CoGaGe (space group P4/nmm) | MACE-MPA-0 (machine-learned potential) | volume: 14.3 Å³ per atom
Ti3NbSi2 (space group Cmme) | PET-OMat-S (machine-learned potential) | transverse speed of sound in a polycrystal: 4.252 km/s | elastic Debye temperature: 559.2 K
KAgO<sub>2</sub> (space group C2/m) | hybrid DFT (HSE06) | volume: 16.7 Å³ per atom
InSbSeTe<sub>2</sub> (space group R-3m), R-3m atomic arrangement with 0% mixed pairs | rev-vdW-DF2 | energy of formation: -0.24 eV per atom
Cs2K3AuO2Te (space group P-4m2) | r2SCAN+D3(BJ)-ATM (remark: without LO-TO splitting) | top optical phonon: 581 cm⁻¹
Lu<sub>2</sub>Os<sub>2</sub>O<sub>7</sub> (space group Fd-3m) | DFT (PBEsol) (remark: doubtful) | reflectance at 589 nm: 4.913 % | refractive index at 589 nm: 1.569 | extinction coefficient at 589 nm: 0.015 | refractive index at 193 nm: 2.990 | extinction coefficient at 193 nm: 0.875
omega-phase titanium, +1% [0001] uniaxial strain, lateral dimensions fixed | hybrid DFT (HSE06) | mean Fermi velocity: 2.319 10⁵ m/s | energy relative to the unstrained cell: 1.684 meV/atom | uniaxial stress, positive in tension: 3.053 GPa
BaY<sub>2</sub>Se<sub>3</sub> (space group P-3m1), P-3m1 ordering | SevenNet-0 (machine-learned potential) | elastic constant C44: 32.32 GPa | highest zone-centre vibration of the computed cell: 172.7 cm⁻¹ | energy relative to the C2/m order: -6.470 meV/atom | Poisson's ratio (Hill average): 0.338 | longitudinal speed of sound in a polycrystal: 3.847 km/s | transverse speed of sound in a polycrystal: 1.902 km/s
Gd<sub>2</sub>CN<sub>2</sub>O<sub>2</sub> (space group P-3m1) | DFT (PBEsol) | volume: 14.2 Å³ per atom
titania (space group Fd-3m) | rigid-ion Morse (force field) | shear modulus (Hill average): 25.00 GPa | Young's modulus (Hill average): 68.77 GPa | Poisson's ratio (Hill average): 0.376 | longitudinal speed of sound in a polycrystal: 8.127 km/s | transverse speed of sound in a polycrystal: 3.628 km/s | elastic Debye temperature: 426.8 K [observed: TiO2 (phase not stated): shear modulus = 112 GPa (298 K, isotropic average from single-crystal elastic constants), Young's modulus = 290 GPa (ceramic), Poisson's ratio = 0.28 (polycrystal, 298 K), transverse speed of sound = 5.13 km/s (298 K), Debye temperature = 760 K (calorimetric, low-temperature limit); TiO2 (rutile, P42/mnm): longitudinal speed of sound = 9.15 km/s (polycrystal)]
cubic sodium scandium ruthenium oxide Na₂ScRuO₆ (space group Fm3̄m, no. 225) | MACE-MPA-0 (machine-learned potential) | longitudinal speed of sound in a polycrystal: 7.077 km/s | transverse speed of sound in a polycrystal: 3.627 km/s | elastic Debye temperature: 520.7 K
VIr<sub>4</sub>Pd<sub>3</sub> (space group I4/mmm), with the lattice vectors of VIr<sub>4</sub>Ni<sub>3</sub> | BLYP | density of states within about 0.2 eV of the Fermi level: 0.784 states/eV per atom